BiGaInAg (F-43m) by DFT (r2SCAN) → electrons per atom (filled shells, Ga 4s) 1.5, band centre from the Fermi level (filled shells, Ga 4s) -5.26 eV, electrons per atom (filled shells, Ga 4p) 1.8, electrons per atom (filled shells, Bi 6s) 1.8, band centre from the Fermi level (filled shells, Bi 6s) -10.82 eV, electrons per atom (filled shells, Bi 6p) 3.1